{"compound": "ScNiB2", "space_group": "Pnma, No. 62", "method": "DFT-r2SCAN", "magnetic moment per atom [μB per atom]": 0.00}